HSE06 predicts that a Ge substitutional on Pd in tetragonal TiPd₂ (I4/mmm) (1 in 18) has a substitutional energy of -0.60 eV.
HSE06 gives the (010) surface of MgInBi (Pnma) (10.0 Å film) an average DOS within approximately ±0.2 eV of the Fermi level of 0.309 states/eV per atom.
PBEsol gives monoclinic NbW₃Co₃NiGe₄ (Pm) an average DOS within approximately ±0.4 eV of the Fermi level of 0.694 states/eV per atom and a mixing enthalpy with respect to Pm NbW₃Ni₄Ge₄ and Pm NbW₃Co₄Ge₄ of 4.690 meV atom⁻¹.
MACE-MPA-0 (machine-learned potential) gives orthorhombic Y₅Bi₄Sb (Immm) a heat of formation of -0.96 eV atom⁻¹.
r2SCAN predicts that a neutral Al-on-Rh antisite in TiRh4Zn2Al (P4/mmm) (32-atom cell) has an average DOS within approximately ±0.4 eV of the Fermi level of 0.273 states/eV per atom.
PBEsol gives the (001) surface of orthorhombic TiPdAu₂ (Pmmn) (9.9 Å film) a surface energy of 1.52 J/m².
HSE06 predicts that the (110) surface of cubic Ta₃Mo (Fm3̄m) (4.6 Å film) has a calculated E_g of 0.00 eV.
r2SCAN predicts that monoclinic FePtNi₂ (Pm) has a magnetization M of 1.25 Bohr magnetons per atom.
r2SCAN+D3(BJ) predicts that a sheet of HfZrS2Se2 (Cm) (1 layer) has a calculated direct band gap of 1.139 eV.
LDA gives the (100) surface of monoclinic NbPd (C2/m) (9.1 Å film) a work function Φ of 4.69 eV.
r2SCAN gives the (10-10) surface of CaLa2Ag6 (P6/mmm) (21.4 Å film) a surface energy of 0.98 J/m².
r2SCAN predicts that a Zr substitutional on Ti (7-fold site) in tetragonal Ti₅Te₄ (I4/m) (1 in 15) has a unit-cell parameter a of 10.23 angstrom, a cell length c of 3.780 angstrom, a mean dopant-site bond length (CN = 7) of 2.910 angstrom and a relative change in volume per atom of 1.359 %.